Computed values

## rhombohedral Na4HgP2 (space group No. 166), Ge_P, 1 in 8
DFT (LDA) results
remark: doubtful: it includes the strain energy of another functional's geometry
energy of substitution: 1.48 eV

## 15R-ZnS, Se_S (site 4 of 5), 1 in 20
r2SCAN+rVV10 results
remark: doubtful: it includes the strain energy of another functional's geometry
energy of substitution: 0.49 eV

## orthorhombic MgAlB4 (space group No. 71), Hg_Al, 1 in 4
MACE-MPA-0 (machine-learned potential) results
energy of substitution: 3.43 eV

## trigonal Al2GaN3 (space group No. 156), Mg_Al (site 1 of 4), 1 in 16
r2SCAN+rVV10 results
remark: doubtful: it includes the strain energy of another functional's geometry
energy of substitution: 3.45 eV

## trigonal HfZrSnSe6 (space group No. 156), Te_Se (site 6 of 6), 1 in 24
PBE+D3(BJ) results
energy of substitution: 0.82 eV

## rhombohedral Na4PBr (space group No. 166), Te_Br, 1 in 4
DFT-PBEsol results
energy of substitution: 1.02 eV

## monoclinic ordered Mg0.125Cd0.125Zn0.75O (space group No. 8), P_O (site 2 of 6), 1 in 16
DFT-PBEsol results
energy of substitution: 4.48 eV

## cubic Y3ScCu4 (space group No. 229), Sr_Sc, 1 in 4
RPBE results
remark: doubtful: it includes the strain energy of another functional's geometry
energy of substitution: 0.57 eV

## monoclinic ZrAl3 (space group No. 12), W_Zr, 1 in 8
PET-OMAD-S (machine-learned potential) results
energy of substitution: 2.10 eV

## rhombohedral ordered Mg0.5Zn0.5SnO3 (space group No. 146), Al_Zn, 1 in 4
DFT-PBEsol results
energy of substitution: -2.33 eV

## rhombohedral Zr2MoRh3 (space group No. 166), Ta_Zr, under -1.5% of biaxial strain in the (0001) plane ({111} on the underlying cubic axes), 1 in 8
PET-OMat-S (machine-learned potential) results
energy of substitution: 0.85 eV

## trigonal TaNbN (space group No. 157), O_N (site 2 of 2), 1 in 9
DFT-PBE results
energy of substitution: -0.45 eV

## hexagonal ordered W0.5Mo0.5Se2 (space group No. 187), Sb_Mo, under +2.4% of biaxial strain in the (0001) plane, 1 in 4
DFT (LDA) results
remark: doubtful: it includes the strain energy of another functional's geometry
energy of substitution: 4.35 eV

## rhombohedral Hf3O (space group No. 167), Se_O, 1 in 8
SevenNet-0 (machine-learned potential) results
energy of substitution: 4.10 eV

## GeSi9C2 (space group Pm), P substituting for Si (site 3 of 9), 1 in 18
DFT (LDA) results
remark: doubtful: it includes the strain energy of another functional's geometry
energy of substitution: 0.85 eV

## rhombohedral ordered Cd0.5Zn0.5TiO3 (space group No. 146), Cu_Zn, 1 in 4
PET-OMat-S (machine-learned potential) results
energy of substitution: 2.24 eV

## cubic Si4GeC3 (space group No. 215), N_Ge, 1 in 4
vdW-DF2 results
remark: doubtful: it includes the strain energy of another functional's geometry
energy of substitution: -4.03 eV

## trigonal In6P3SbAs2 (space group No. 157), S_P, 1 in 9
MACE-MPA-0 (machine-learned potential) results
energy of substitution: -0.32 eV

## rutile SnO2 (space group P42/mnm), N substituting for O, under -0.8% of biaxial strain in the (001) plane, 1 in 16
DFT (LDA) results
remark: doubtful: it includes the strain energy of another functional's geometry
energy of substitution: 4.41 eV

## AlCl3, Cd_Al in a sheet, 1 in 8
PET-OMat-S (machine-learned potential) results
energy of substitution: 2.77 eV

## tetragonal Ge5C (space group No. 119), Ga_C, 1 in 5
DFT-PBEsol results
energy of substitution: -3.05 eV

## tetragonal Si2C3 (space group No. 119), F_C (site 4 of 4), 1 in 30
DFT-r2SCAN results
remark: doubtful: it includes the strain energy of another functional's geometry
energy of substitution: 1.59 eV

## monoclinic ordered Hf0.5Zr0.5O2 (space group No. 7), Y_Zr, 1 in 4
DFT-r2SCAN results
energy of substitution: 2.69 eV

## alpha-Si3N4 (space group No. 159), O_N (site 3 of 4), 1 in 16
SCAN results
remark: doubtful: it includes the strain energy of another functional's geometry
energy of substitution: 1.13 eV